Computed values

Crystal & System & Functional & Remark & Fragmentation energy at 0 K [eV] \\
\hline
gas-phase dissociation SnMe3(vinyl)⁺ → SnMe3⁺ + C2H3 & - & ωB97M-V//ωB97X-D3(BJ) & not checked against measurements & 1.04 \\
gas-phase dissociation guan⁺ (rearranged) → (CH3)2CHNC(N(CH3)2)NC(CH3)2 + H⁺ & parent molecule: the neutral radical of the N,N'-diisopropyl-2-dimethylamidoguanidinato ligand & ωB97M-V//ωB97X-D3(BJ) & not checked against measurements & 9.12 \\
dissociation of gas-phase Al(SiH3)Cl⁺ into Al(SiH3)⁺ and Cl & - & ωB97M-V//ωB97X-D3(BJ) & not checked against measurements & 4.37 \\
unimolecular dissociation pathway P(SiH3)2⁻ → SiH3⁻ + P(SiH3) in vacuum & - & ωB97M-V//ωB97X-D3(BJ) & not checked against measurements & 3.85 \\